Computed values

SiC$_{3}$O$_{8}$ [C2] by SevenNet-0 (machine-learned potential) (remark: doubtful: the cell and its end members may not have kept one structure) → excess enthalpy over a mechanical mixture of P1 SiO$_{2}$ and P1 CO$_{2}$ 23.08 meV/atom